Simulation summary

We ran r²SCAN on Rh (space group Fm-3m) (in shear on (001) along [110], other stresses relaxed) (remark: past the first instability in r2SCAN) and found that its smallest rhodium–rhodium separation at maximum stress between atoms that were neighbours at zero strain is 2.59 Å and its maximum Rh-Rh distance at maximum stress among pairs that are neighbors at zero strain is 2.93 Å.